Simulation summary

Formula	Space group	System	Functional	Remark	Result
ZrHfBa₂F₁₂	No. 21	(100) biaxial strain, ε = +1%	PBEsol	doubtful	hole mass (harmonic mean over directions) 1.765 m_e
Al₂AgS₃I	No. 8	-	r2SCAN	doubtful	hole mass (harmonic mean over directions) 1.030 m_e
Sn₂Cu₂AgNi₃	No. 160	-	r2SCAN+rVV10	-	density of states within about 0.2 eV of the Fermi level 0.454 states/eV per atom
Zn₃Mg₄O₇	No. 166	(0001) biaxial strain, ε = -3%	r2SCAN	-	lattice constant a 2.904 Å; lattice constant c 52.11 Å; density 5.308 g/cm³; mean distance to the nearest neighbour 2.075 Å; shortest distance from Zn to its first shell of neighbours 2.107 Å; longest distance from Zn to its first shell of neighbours 2.114 Å
Pb (elemental lead)	No. 139	-	HSE12s	-	density of states within about 0.2 eV of the Fermi level 0.478 states/eV per atom; mean Fermi velocity 15.96 10⁵ m/s
ZnWO₄ (zinc tungsten oxide)	No. 13	uniaxially strained by -1% along [001]	HSE06	-	calculated smallest direct gap 4.503 eV; energy relative to the unstrained cell 0.744 meV/atom; uniaxial stress, positive in tension -2.047 GPa
MoNbN₂	No. 164	-	PET-OMat-S (machine-learned potential)	-	elastic constant C44 241.6 GPa; Poisson's ratio (Hill average) 0.249; longitudinal speed of sound in a polycrystal 8.223 km/s; transverse speed of sound in a polycrystal 4.754 km/s; elastic Debye temperature 716.0 K
Sn₃S	No. 25	(001) biaxial strain, ε = +2%	SCAN	doubtful: the k-mesh, or the interpolation on it, may be too coarse	density of states within about 0.2 eV of the Fermi level 0.370 states/eV per atom; mean Fermi velocity 8.029 10⁵ m/s
MnGa₄CuSe₈	No. 160	in the CuIn₄MnSe₈ lattice	HSE06	-	net magnetic moment 0.28 μB per atom
Zn₂Co₃Si	No. 164	-	PET-OMat-S (machine-learned potential)	-	lowest optical phonon at the zone centre (negative if imaginary) 162.1 cm⁻¹
CdMg₃KP₃	No. 25	-	LDA	doubtful	hole mass (harmonic mean over directions) 0.566 m_e
Al₄Mo	No. 87	-	PET-MAD-S 1.6 (machine-learned potential)	doubtful: the cell is unstable against strain in DFT	shear modulus (Hill average) 89.61 GPa; Young's modulus (Hill average) 215.4 GPa; elastic constant C11 220.2 GPa; elastic constant C12 54.25 GPa; elastic constant C13 71.36 GPa; elastic constant C33 253.6 GPa
CoFeZr₂	No. 123	-	PBEsol+DMFT	-	largest lasting moment of a d shell in the paramagnet 0.464 μB; largest instantaneous moment of a d shell 1.740 μB; mass enhancement of the quasiparticles 1.634
RuW₄Nb₂Ta	No. 166	-	MACE-MPA-0 (machine-learned potential)	-	bulk modulus 281 GPa
Zr2TiPd2Si3	Cmc21	-	HSE06	-	density of states within about 0.4 eV of the Fermi level 0.345 states/eV per atom
HfAg₂S₂Se	No. 12	ε = +2% along [010], all other strain components zero	r2SCAN	-	hole mass (harmonic mean over directions) 0.727 m_e; energy relative to the unstrained cell 2.308 meV/atom; uniaxial stress, positive in tension 1.701 GPa